ScAl (Pm-3m), bound Ar–vacancy pair, with the vacancy on the Sc site,, argon with 8 Al and 6 Sc in its coordination shell by r²SCAN+rVV10 on rescaled r²SCAN geometries (remark: not checked against measurements) -> ZPE-uncorrected E_bind(Ar_i–vacancy) with attraction taken as positive 3.75 eV, zero-point-corrected vacancy binding energy E_bind of interstitial Ar (ZPE from r2SCAN, positive when binding is favorable) 3.76 eV
TiC (Fm-3m), bound Ar–vacancy pair, with the vacancy on the C site,, argon with 6 Ti and 12 C in its coordination shell by RPBE on rescaled r²SCAN geometries (remark: not checked against measurements; the lowest interstitial has a host atom off its site, which may take a high barrier to reach) -> ZPE-uncorrected E_bind(Ar_i–vacancy) with attraction taken as positive 3.35 eV, zero-point-corrected vacancy binding energy E_bind of interstitial Ar (ZPE from r2SCAN, positive when binding is favorable) 3.34 eV
Ti2AlC (P63/mmc), Ar trapped at a vacancy of Ti, Ar next to 5 Ti and 7 Al, one Al atom moved from its own site to a site of Ti by PBEsol on rescaled r²SCAN geometries (remark: not checked against measurements; the lone vacancy reconstructs, with one Al atom moved from its own site to a site of Ti) -> ZPE-uncorrected E_bind(Ar_i–vacancy) with attraction taken as positive 3.78 eV, zero-point-corrected vacancy binding energy E_bind of interstitial Ar (ZPE from r2SCAN, positive when binding is favorable) 3.80 eV
AuAl2 (Fm-3m), bound Ar–vacancy pair, with the vacancy on the Au site,, argon with 8 Al in its first coordination shell by PBEsol on rescaled r²SCAN geometries (remark: not checked against measurements) -> ZPE-uncorrected E_bind(Ar_i–vacancy) with attraction taken as positive 1.80 eV, zero-point-corrected vacancy binding energy E_bind of interstitial Ar (ZPE from r2SCAN, positive when binding is favorable) 1.81 eV